Computed values

When the reaction HI* + Br* → HBr* + I* on Mo(110) precovered with 6.2 Br per nm² (1.12 nm² cell) is calculated with harmonic transition-state theory on r²SCAN+rVV10//rev-vdW-DF2 (remark: the same calculation in rev-vdW-DF2 missed its lab check on clean surfaces' barriers; the layer rearranges into a higher form than its reference, and a lower one may exist; the path may rise further; only an estimate, as no saddle converged), the log10 of the forward reaction rate per site in s⁻¹ at unit coverages and 200 °C is 2.1, the log10 of the forward reaction rate per site in s⁻¹ at unit coverages and 300 °C is 3.9, the log10 of the forward reaction rate per site in s⁻¹ at unit coverages and 400 °C is 5.1 and the log10(k_rev/s⁻¹) at 300 °C, per site at unit coverages is 4.0.